Task: estimate the WC result for a neutral missing aluminum atom (site 3 of 4) in monoclinic Al4GaP5 (Cm) (calculated in a cell of 30 atoms) (remark: doubtful: the moment doesn't fit the electron count, so bands are partly filled on this k-mesh).
Answer: total spin magnetic moment of the cell 1.376 Bohr magnetons and maximum site-projected spin moment 0.177 Bohr magnetons

Task: estimate the PET-OMat-S (machine-learned potential) result for the (11-20) surface of SnSiC2 (R3m) (10.0 Å film).
Answer: γ_surf 1.75 J m-2

Task: estimate the optB88-vdW result for Li substituting for Mg in MgCNi3 (Pm-3m) (25% Li) (remark: doubtful).
Answer: N(E) within ~0.4 eV of E_F 0.662 states/eV per atom

Task: estimate the DFT-PBE result for arsenic on the sulfur site (4-fold site) in orthorhombic Ag5Cl2PS4 (Amm2) (1 of 12 replaced) (remark: doubtful: it includes the strain energy of another functional's geometry).
Answer: substitutional energy 1.55 eV